With N12, we obtain for Ba2IrZnN in P4/mmm (-2% uniaxial strain along [110]) a density of states within about 0.2 eV of the Fermi level of 0.467 states/eV per atom, an energy relative to the unstrained cell of 0.613 meV/atom and a uniaxial stress, positive in tension of -0.389 GPa.
Calculations on Sn6PbSi3 in R3m (constrained to the Sn6GeSi3 lattice) with DFT-HSE06 yield a density of states within about 0.2 eV of the Fermi level of 0.100 states/eV per atom.
Calculations on ScZrF6 in Fm-3m with DFT-PBEsol yield a density of states within about 0.2 eV of the Fermi level of 0.577 states/eV per atom, a shear modulus (Hill average) of 33.46 GPa, a Young's modulus (Hill average) of 89.57 GPa, an elastic constant C11 of 244.7 GPa, an elastic constant C12 of 16.36 GPa and an elastic constant C44 of 9.76 GPa.
Calculations on Hf3Zn2In in P4/mmm (uniaxial strain ∥ [001]: +1%) with DFT-PBEsol yield a density of states within about 0.2 eV of the Fermi level of 0.728 states/eV per atom, an energy relative to the unstrained cell of 0.470 meV/atom and a uniaxial stress, positive in tension of 1.094 GPa.
Calculations on Ba2Ag2In in Immm with DFT-PBEsol yield a density of states within about 0.2 eV of the Fermi level of 0.642 states/eV per atom, a shear modulus (Hill average) of 15.39 GPa, a Young's modulus (Hill average) of 40.48 GPa, a Drude plasma energy (mean over directions) of 3.401 eV, a resistivity times mean free path, ρλ (mean over directions) of 20.20 10⁻¹⁶ Ω m² and a Poisson's ratio (Hill average) of 0.316.
With r²SCAN+rVV10, we obtain for YZn3Ru2 in Cmmm (constrained to the YZn3Co2 lattice) a density of states within about 0.2 eV of the Fermi level of 0.466 states/eV per atom.
Calculations on Sc2AlSi2 in Immm with DFT-r2SCAN yield a density of states within about 0.2 eV of the Fermi level of 0.472 states/eV per atom, a Drude plasma energy (mean over directions) of 4.324 eV and a resistivity times mean free path, ρλ (mean over directions) of 14.59 10⁻¹⁶ Ω m².
Calculations on LaNiO3 in Imma (under +1.5% shear between [010] and [001]) with DFT-HSE06 yield a density of states within about 0.2 eV of the Fermi level of 0.176 states/eV per atom, an energy relative to the unstrained cell of 0.744 meV/atom and a shear stress of 1.435 GPa.
With LDA (VWN), we obtain for NbGe2 in I4/mmm a density of states within about 0.2 eV of the Fermi level of 0.321 states/eV per atom and a mean Fermi velocity of 6.752 10⁵ m/s.
Calculations on Sc6SiGeC2 in Fm-3m (+1.6% biaxial strain in the (001) plane) with DFT (LDA) yield a density of states within about 0.2 eV of the Fermi level of 0.494 states/eV per atom, an energy relative to the unstrained cell of 7.876 meV/atom and a mean in-plane stress, positive in tension of 4.594 GPa.
Calculations on MoTiSiGe3 in C2 (-2.25% biaxial strain in (010), no Poisson relaxation) with DFT-PBEsol yield a density of states within about 0.2 eV of the Fermi level of 0.437 states/eV per atom, an energy relative to the unstrained cell of 21.69 meV/atom and a mean in-plane stress, positive in tension of -11.17 GPa.
Calculations on CrIr3 in Pm-3m with DFT-HSE06 (remark: doubtful) yield a density of states within about 0.2 eV of the Fermi level of 0.502 states/eV per atom, a spin polarisation near the Fermi level of 38.28 % and a largest spin moment on one atom of 2.990 μB.